First-principles data

r2SCAN+rVV10 predicts that (3-aminopropyl)triethoxysilane adsorbed on Ru(0001), with a full layer of H in fcc hollows (coverage 0.63 per nm², intact) (remark: at best metastable, as a reacted form is lower in r2SCAN+rVV10) has a shortest bond from adsorbate N to surface Ru of 2.33 Å, a largest change in C-C bond length on adsorption of 0.015 Å and a largest change in Si-O bond length on adsorption of -0.011 Å.